Relaxed structures from a DFT study of H2 adsorbed on Al/Rh-terminated RhAl(110) precovered with 13.8 H per nm²

They can include metastable forms and reference structures, such as a clean host or a free molecule. Learned potentials proposed many of the starting structures, and made any amorphous part.

A slab (Al32H16Rh32), relaxed in rev-vdW-DF2 with the first 32 atoms held:
80
Lattice="10.3569 0 0 -3.4523 9.7646 0 0 0 22.5" pbc="T T F"
Rh 0.863 1.221 6
Al 3.452 1.221 6
Rh 6.042 1.221 6
Al 8.631 1.221 6
Al 0 3.662 6
Rh 2.589 3.662 6
Al 5.178 3.662 6
Rh 7.768 3.662 6
Rh -0.863 6.103 6
Al 1.726 6.103 6
Rh 4.315 6.103 6
Al 6.905 6.103 6
Al -1.726 8.544 6
Rh 0.863 8.544 6
Al 3.452 8.544 6
Rh 6.042 8.544 6
Al 0 0 8.114
Rh 2.589 0 8.114
Al 5.178 0 8.114
Rh 7.768 0 8.114
Rh -0.863 2.441 8.114
Al 1.726 2.441 8.114
Rh 4.315 2.441 8.114
Al 6.905 2.441 8.114
Al -1.726 4.882 8.114
Rh 0.863 4.882 8.114
Al 3.452 4.882 8.114
Rh 6.042 4.882 8.114
Rh -2.589 7.324 8.114
Al 0 7.324 8.114
Rh 2.589 7.324 8.114
Al 5.179 7.324 8.114
Rh 0.859 1.224 10.229
Al 3.446 1.212 10.217
Rh 6.042 1.224 10.229
Al 8.631 1.22 10.208
Al 0.002 3.663 10.208
Rh 2.593 3.663 10.229
Al 5.178 3.66 10.215
Rh 7.772 3.659 10.236
Rh -0.866 6.101 10.229
Al 1.725 6.103 10.208
Rh 4.312 6.106 10.236
Al 6.904 6.103 10.215
Rh 0.867 8.541 10.229
Al 3.453 8.547 10.208
Rh 6.041 8.54 10.229
Al -1.721 8.551 10.218
Al 5.185 0.01 12.329
Rh 7.771 0.005 12.311
Rh -0.843 2.434 12.328
Rh 4.306 2.428 12.319
Al 6.907 2.442 12.346
Al 1.733 2.451 12.329
Al -1.725 4.88 12.347
Rh 0.867 4.887 12.311
Al 3.452 4.885 12.346
Rh 6.039 4.878 12.325
Rh -2.585 7.33 12.32
Al -0.008 7.315 12.329
Rh 2.576 7.339 12.328
Al 5.176 7.323 12.347
Rh -0.865 9.762 12.335
Al 6.898 9.754 12.328
H 6.946 0.629 13.573
H 0.033 1.823 13.576
H 5.11 1.772 13.58
H 3.417 2.967 13.579
H 8.684 3.033 13.598
H 1.731 4.32 13.573
H 6.88 4.273 13.587
H 0.013 5.47 13.573
H 5.187 5.468 13.587
H -1.707 6.778 13.581
H 3.419 6.76 13.598
H 1.707 7.961 13.575
H 6.959 7.974 13.581
H 5.154 9.161 13.573
H 2.219 0.256 14.018
H -0.497 9.501 14.018

A slab (Al32H16Rh32), relaxed in rev-vdW-DF2 with the first 32 atoms held:
80
Lattice="10.3569 0 0 -3.4523 9.7646 0 0 0 22.5" pbc="T T F"
Rh 0.863 1.221 6
Al 3.452 1.221 6
Rh 6.042 1.221 6
Al 8.631 1.221 6
Al 0 3.662 6
Rh 2.589 3.662 6
Al 5.178 3.662 6
Rh 7.768 3.662 6
Rh -0.863 6.103 6
Al 1.726 6.103 6
Rh 4.315 6.103 6
Al 6.905 6.103 6
Al -1.726 8.544 6
Rh 0.863 8.544 6
Al 3.452 8.544 6
Rh 6.042 8.544 6
Al 0 0 8.114
Rh 2.589 0 8.114
Al 5.178 0 8.114
Rh 7.768 0 8.114
Rh -0.863 2.441 8.114
Al 1.726 2.441 8.114
Rh 4.315 2.441 8.114
Al 6.905 2.441 8.114
Al -1.726 4.882 8.114
Rh 0.863 4.882 8.114
Al 3.452 4.882 8.114
Rh 6.042 4.882 8.114
Rh -2.589 7.324 8.114
Al 0 7.324 8.114
Rh 2.589 7.324 8.114
Al 5.179 7.324 8.114
Al 3.439 1.21 10.216
Rh 6.042 1.22 10.2
Al 8.644 1.231 10.217
Al 5.162 3.639 10.211
Al 0.004 3.672 10.219
Rh 2.558 3.685 10.204
Rh 7.765 3.657 10.242
Rh -0.863 6.103 10.242
Al 1.738 6.128 10.213
Rh 4.316 6.103 10.232
Al 6.893 6.078 10.214
Al -1.73 8.533 10.219
Rh 0.866 8.549 10.241
Rh 6.074 8.52 10.204
Al 3.469 8.567 10.211
Rh 0.863 1.22 10.25
Rh 7.805 0.089 12.252
Rh 4.277 2.352 12.252
Rh -0.814 2.52 12.333
Rh 5.981 4.801 12.316
Rh 0.924 4.95 12.323
Al 3.456 4.86 12.332
Al 5.175 7.346 12.332
Rh 7.708 7.256 12.325
Rh 2.649 7.404 12.316
Rh -0.912 9.686 12.332
Al 5.206 0.039 12.402
Al 1.763 2.442 12.374
Al 6.877 2.402 12.401
Al 8.619 4.878 12.354
Al 0.012 7.327 12.352
Al 6.868 9.763 12.375
H 1.569 0.361 13.577
H 0.158 2.075 13.576
H 3.383 2.608 13.627
H 8.799 3.268 13.585
H 6.707 4.057 13.576
H 1.876 4.468 13.569
H 5.001 5.221 13.561
H 0.182 5.705 13.573
H -1.912 6.495 13.577
H 3.628 6.984 13.561
H 6.756 7.742 13.569
H 1.922 8.146 13.577
H -0.16 8.946 13.582
H 5.248 9.597 13.628
H 0.266 7.035 15.999
H -0.327 7.496 15.983

A slab (Al32H16Rh32), relaxed in rev-vdW-DF2 with the first 32 atoms held:
80
Lattice="10.3569 0 0 -3.4523 9.7646 0 0 0 22.5" pbc="T T F"
Rh 0.863 1.221 6
Al 3.452 1.221 6
Rh 6.042 1.221 6
Al 8.631 1.221 6
Al 0 3.662 6
Rh 2.589 3.662 6
Al 5.178 3.662 6
Rh 7.768 3.662 6
Rh -0.863 6.103 6
Al 1.726 6.103 6
Rh 4.315 6.103 6
Al 6.905 6.103 6
Al -1.726 8.544 6
Rh 0.863 8.544 6
Al 3.452 8.544 6
Rh 6.042 8.544 6
Al 0 0 8.114
Rh 2.589 0 8.114
Al 5.178 0 8.114
Rh 7.768 0 8.114
Rh -0.863 2.441 8.114
Al 1.726 2.441 8.114
Rh 4.315 2.441 8.114
Al 6.905 2.441 8.114
Al -1.726 4.882 8.114
Rh 0.863 4.882 8.114
Al 3.452 4.882 8.114
Rh 6.042 4.882 8.114
Rh -2.589 7.324 8.114
Al 0 7.324 8.114
Rh 2.589 7.324 8.114
Al 5.179 7.324 8.114
Rh 0.863 1.221 10.2
Al 3.437 1.197 10.211
Rh 6.041 1.22 10.232
Al 8.646 1.244 10.211
Al 5.159 3.643 10.213
Al 0.006 3.678 10.216
Rh 2.585 3.658 10.241
Rh 7.735 3.684 10.203
Al 1.735 6.111 10.219
Rh 4.315 6.103 10.243
Al 6.896 6.096 10.219
Al -1.732 8.528 10.217
Rh 0.896 8.522 10.204
Rh 6.045 8.548 10.242
Al 3.472 8.563 10.214
Rh -0.863 6.103 10.25
Rh 7.823 0.084 12.316
Rh 4.26 2.358 12.316
Al 6.928 2.445 12.332
Rh -0.792 2.507 12.252
Rh 5.998 4.802 12.323
Rh 0.921 4.955 12.332
Rh 7.71 7.251 12.334
Rh 2.633 7.403 12.325
Rh -0.935 9.7 12.252
Al 1.703 9.761 12.332
Al 0.028 0.039 12.401
Al 1.698 2.403 12.402
Al 8.642 4.847 12.374
Al 3.452 4.87 12.353
Al 5.178 7.336 12.354
Al -0.011 7.359 12.375
H 7.101 0.868 13.561
H 4.982 1.575 13.561
H 3.318 2.798 13.577
H 9.025 3.264 13.628
H 6.77 4.065 13.569
H 1.868 4.491 13.582
H 5.037 5.249 13.574
H 0.183 5.723 13.578
H -1.904 6.483 13.577
H 3.596 6.962 13.578
H 6.757 7.704 13.585
H 1.856 8.137 13.569
H -0.395 8.942 13.628
H 5.316 9.413 13.576
H 3.769 4.749 15.993
H 3.136 5.155 15.986

A slab (Al32H16Rh32), relaxed in rev-vdW-DF2 with the first 32 atoms held:
80
Lattice="10.3569 0 0 -3.4523 9.7646 0 0 0 22.5" pbc="T T F"
Rh 0.863 1.221 6
Al 3.452 1.221 6
Rh 6.042 1.221 6
Al 8.631 1.221 6
Al 0 3.662 6
Rh 2.589 3.662 6
Al 5.178 3.662 6
Rh 7.768 3.662 6
Rh -0.863 6.103 6
Al 1.726 6.103 6
Rh 4.315 6.103 6
Al 6.905 6.103 6
Al -1.726 8.544 6
Rh 0.863 8.544 6
Al 3.452 8.544 6
Rh 6.042 8.544 6
Al 0 0 8.114
Rh 2.589 0 8.114
Al 5.178 0 8.114
Rh 7.768 0 8.114
Rh -0.863 2.441 8.114
Al 1.726 2.441 8.114
Rh 4.315 2.441 8.114
Al 6.905 2.441 8.114
Al -1.726 4.882 8.114
Rh 0.863 4.882 8.114
Al 3.452 4.882 8.114
Rh 6.042 4.882 8.114
Rh -2.589 7.324 8.114
Al 0 7.324 8.114
Rh 2.589 7.324 8.114
Al 5.179 7.324 8.114
Al 3.439 1.21 10.217
Rh 6.042 1.221 10.2
Al 8.644 1.231 10.216
Al 5.161 3.639 10.211
Al 0.004 3.673 10.219
Rh 2.557 3.686 10.204
Rh 7.765 3.657 10.241
Rh -0.863 6.103 10.242
Al 1.738 6.128 10.214
Rh 4.315 6.103 10.232
Al 6.893 6.078 10.213
Al -1.73 8.533 10.219
Rh 0.865 8.549 10.242
Rh 6.073 8.52 10.204
Al 3.469 8.567 10.211
Rh 0.863 1.221 10.25
Rh 7.806 0.089 12.252
Rh 4.278 2.352 12.252
Rh -0.814 2.519 12.332
Rh 5.981 4.802 12.316
Al 3.456 4.859 12.332
Rh 0.923 4.95 12.325
Al 5.175 7.346 12.332
Rh 7.707 7.256 12.323
Rh 2.65 7.404 12.316
Rh -0.913 9.686 12.334
Al 5.206 0.039 12.401
Al 1.763 2.442 12.375
Al 6.878 2.402 12.402
Al 8.619 4.878 12.352
Al 0.011 7.327 12.354
Al 6.868 9.763 12.374
H 1.568 0.365 13.577
H 0.157 2.08 13.577
H 3.383 2.608 13.628
H 8.79 3.258 13.581
H 6.708 4.058 13.576
H 1.875 4.463 13.57
H 5.002 5.222 13.561
H 0.186 5.71 13.578
H -1.909 6.499 13.574
H 3.63 6.985 13.561
H 6.754 7.737 13.569
H 1.924 8.15 13.576
H -0.168 8.938 13.585
H 5.248 9.597 13.627
H -1.437 4.645 15.967
H 8.318 5.096 15.991

A slab (Al32H16Rh32), relaxed in rev-vdW-DF2 with the first 32 atoms held:
80
Lattice="10.3569 0 0 -3.4523 9.7646 0 0 0 22.5" pbc="T T F"
Rh 0.863 1.221 6
Al 3.452 1.221 6
Rh 6.042 1.221 6
Al 8.631 1.221 6
Al 0 3.662 6
Rh 2.589 3.662 6
Al 5.178 3.662 6
Rh 7.768 3.662 6
Rh -0.863 6.103 6
Al 1.726 6.103 6
Rh 4.315 6.103 6
Al 6.905 6.103 6
Al -1.726 8.544 6
Rh 0.863 8.544 6
Al 3.452 8.544 6
Rh 6.042 8.544 6
Al 0 0 8.114
Rh 2.589 0 8.114
Al 5.178 0 8.114
Rh 7.768 0 8.114
Rh -0.863 2.441 8.114
Al 1.726 2.441 8.114
Rh 4.315 2.441 8.114
Al 6.905 2.441 8.114
Al -1.726 4.882 8.114
Rh 0.863 4.882 8.114
Al 3.452 4.882 8.114
Rh 6.042 4.882 8.114
Rh -2.589 7.324 8.114
Al 0 7.324 8.114
Rh 2.589 7.324 8.114
Al 5.179 7.324 8.114
Rh 0.862 1.221 10.233
Al 3.455 1.231 10.209
Rh 6.044 1.217 10.229
Al 8.623 1.21 10.224
Al 0 3.662 10.228
Rh 2.585 3.665 10.231
Al 5.184 3.663 10.207
Rh 7.768 3.661 10.233
Rh -0.859 6.1 10.231
Al 1.737 6.118 10.233
Rh 4.338 6.087 10.216
Al 6.914 6.109 10.209
Al -1.727 8.55 10.208
Al 3.434 8.518 10.226
Rh 6.037 8.546 10.229
Rh 0.841 8.56 10.216
Rh 2.62 0.018 12.33
Al 5.177 -0.001 12.33
Al 1.726 2.442 12.347
Al 6.905 2.437 12.342
Rh 9.476 2.416 12.337
Rh 4.337 2.467 12.307
Al -1.725 4.883 12.347
Rh 0.863 4.883 12.34
Al 3.446 4.882 12.333
Rh 6.048 4.918 12.33
Al 0.003 7.317 12.336
Rh 2.576 7.304 12.29
Al 5.179 7.322 12.331
Rh -2.572 7.352 12.307
Rh 4.279 9.713 12.327
Al 6.901 9.764 12.342
H 6.767 0.401 13.573
H 1.838 0.666 13.604
H -0.069 1.768 13.596
H 5.246 1.956 13.564
H 8.592 2.964 13.595
H 3.504 3.082 13.568
H 1.755 4.343 13.594
H 6.92 4.399 13.605
H 0.066 5.558 13.593
H 5.188 5.566 13.572
H -1.717 6.773 13.569
H 6.998 8.039 13.563
H 5.016 8.944 13.574
H 0.064 9.186 13.572
H 2.469 6.94 14.473
H 2.68 7.681 14.528
